Computed values

γ′-Co3Nb by r2SCAN meta-GGA => electrons per atom (filled shells, Nb 4d) 4.4, band centre from the Fermi level (filled shells, Nb 4d) -3.32 eV, electrons per atom (filled shells, Co 3d) 7.9, band centre from the Fermi level (filled shells, Co 3d) -1.99 eV
orthorhombic Al4AuRhY2 (Amm2) by r2SCAN meta-GGA => electrons per atom (filled shells, Al 3p) 2.3, band centre from the Fermi level (filled shells, Al 3p) -2.92 eV
monoclinic YTlP2S6 (P21) by r2SCAN meta-GGA => electrons per atom (filled shells, Tl 6s) 2.0, band centre from the valence band top (filled shells, Tl 6s) -3.66 eV, electrons per atom (filled shells, Tl 6p) 0.8, electrons per atom (filled shells, Y 4d) 1.7, electrons per atom (filled shells, P 3p) 2.9, electrons per atom (filled shells, S 3p) 4.6
monoclinic TiRb2TeSeS (C2/m) by r2SCAN+rVV10 => electrons per atom (filled shells, Te 5p) 4.8, band centre from the valence band top (filled shells, Te 5p) -0.87 eV, electrons per atom (filled shells, Se 4p) 4.8, band centre from the valence band top (filled shells, Se 4p) -2.35 eV, electrons per atom (filled shells, S 3p) 4.9, band centre from the valence band top (filled shells, S 3p) -1.83 eV
TcP2O7 (P21) by r2SCAN meta-GGA => electrons per atom (filled shells, Tc 4d) 4.7, band centre from the valence band top (filled shells, Tc 4d) -3.36 eV, electrons per atom (filled shells, P 3p) 1.1, band centre from the valence band top (filled shells, P 3p) -6.56 eV, electrons per atom (filled shells, O 2p) 5.0, band centre from the valence band top (filled shells, O 2p) -4.20 eV
cubic SnFe3 (Pm-3m) by r2SCAN meta-GGA => electrons per atom (filled shells, Fe 3d) 6.8, band centre from the Fermi level (filled shells, Fe 3d) -2.77 eV, electrons per atom (filled shells, Sn 5s) 1.5, band centre from the Fermi level (filled shells, Sn 5s) -8.73 eV, electrons per atom (filled shells, Sn 5p) 3.3, band centre from the Fermi level (filled shells, Sn 5p) -4.21 eV
rhombohedral LaK2RbF6 (R3) by r2SCAN meta-GGA => electrons per atom (filled shells, Rb 4p) 6.0, band centre from the valence band top (filled shells, Rb 4p) -6.64 eV, electrons per atom (filled shells, K 3p) 6.0, band centre from the valence band top (filled shells, K 3p) -9.36 eV, electrons per atom (filled shells, La 5d) 1.0, band centre from the valence band top (filled shells, La 5d) -1.11 eV
SrPt6B4 (P-3m1) by r2SCAN meta-GGA => electrons per atom (filled shells, Pt 5d) 8.9, band centre from the Fermi level (filled shells, Pt 5d) -3.52 eV, electrons per atom (filled shells, B 2p) 2.6, band centre from the Fermi level (filled shells, B 2p) -4.81 eV
Pd6AgBi2 (C2/m) by r2SCAN meta-GGA => electrons per atom (filled shells, Bi 6p) 3.1, band centre from the Fermi level (filled shells, Bi 6p) -4.17 eV
orthorhombic V3CoO8 (Iba2) by r2SCAN+U => electrons per atom (filled shells, Co 3d) 7.1, band centre from the valence band top (filled shells, Co 3d) -3.06 eV, electrons per atom (filled shells, V 3d) 2.9, band centre from the valence band top (filled shells, V 3d) -4.23 eV, electrons per atom (filled shells, O 2p) 4.8, band centre from the valence band top (filled shells, O 2p) -3.80 eV
tetragonal RaCuAmO5B (P4bm) by r2SCAN+U => electrons per atom (filled shells, B 2p) 1.0, band centre from the valence band top (filled shells, B 2p) -5.66 eV, electrons per atom (filled shells, O 2p) 5.0, band centre from the valence band top (filled shells, O 2p) -3.81 eV
rhombohedral AlGa6Ag12 (R-3) by r2SCAN meta-GGA => electrons per atom (filled shells, Ag 4d) 9.8, band centre from the Fermi level (filled shells, Ag 4d) -5.31 eV, electrons per atom (filled shells, Ga 4s) 1.4, band centre from the Fermi level (filled shells, Ga 4s) -6.19 eV, electrons per atom (filled shells, Ga 4p) 2.4, band centre from the Fermi level (filled shells, Ga 4p) -3.80 eV
Sc3CoNi2 (P4/mmm) by r2SCAN meta-GGA => electrons per atom (filled shells, Sc 3d) 2.0, band centre from the Fermi level (filled shells, Sc 3d) -2.10 eV, electrons per atom (filled shells, Co 3d) 7.9, band centre from the Fermi level (filled shells, Co 3d) -1.99 eV, electrons per atom (filled shells, Ni 3d) 8.9, band centre from the Fermi level (filled shells, Ni 3d) -2.17 eV
tetragonal InCu2Ba5 (I4/mcm) by r2SCAN meta-GGA => electrons per atom (filled shells, In 5p) 3.5, band centre from the Fermi level (filled shells, In 5p) -0.86 eV
tetragonal NiMgCuF6 (P42nm) by r2SCAN+U => electrons per atom (filled shells, Cu 3d) 9.1, band centre from the valence band top (filled shells, Cu 3d) -3.09 eV, electrons per atom (filled shells, Ni 3d) 8.1, band centre from the valence band top (filled shells, Ni 3d) -1.82 eV, electrons per atom (filled shells, F 2p) 5.8, band centre from the valence band top (filled shells, F 2p) -3.32 eV
double perovskite MgLa2GeO6 by r2SCAN meta-GGA => electrons per atom (filled shells, La 5d) 1.1, band centre from the valence band top (filled shells, La 5d) -2.28 eV, electrons per atom (filled shells, La 4f) 0.2, band centre from the valence band top (filled shells, La 4f) -1.45 eV, electrons per atom (filled shells, Ge 4s) 0.6, band centre from the valence band top (filled shells, Ge 4s) -7.02 eV